First-principles data

PBEsol on HSE06 geometries predicts that a substitutional Ge impurity at the Si site neighboring a substitutional Hf impurity at the Si site in alpha-quartz SiO2 (charge -1, spin 1/2, about C1 symmetry, nucleus: Si with 4 O at 1.59 to 1.64 Å, 3.08 Å from the atom with the most spin) (remark: a lower, rearranged state exists) has a local spin population from Voronoi analysis of 0.010 electrons.